crystal	symmetry	case	theory	negative of the reaction energy for O₂ uptake [eV per molecule]	gravimetric O₂ uptake in the first step [%]
D022 Ga₃Ta	-	species: O2	r²SCAN	7.99	10.3
YAl2	P63/mmc	species: O2	r²SCAN	11.08	33.6
LuNiSn₄	Cmcm, no. 63	species: O2	r²SCAN	10.78	3.4
BeLiP	P4/nmm, no. 129	species: O2	r2SCAN+rVV10	10.55	34.1
InNa₂Sn	Pmmm, no. 47	species: O2	r2SCAN+rVV10	7.58	4.3
Ge₅Li₅Mg₃Pd₅	R3m, no. 160	species: O2	r²SCAN	10.92	1.4
AlOs₂Si	Fm3̄m, no. 225	species: O2	r²SCAN	9.61	2.8
CaIn₆Mg	P4/mmm, no. 123	species: O2	r²SCAN	11.22	2.1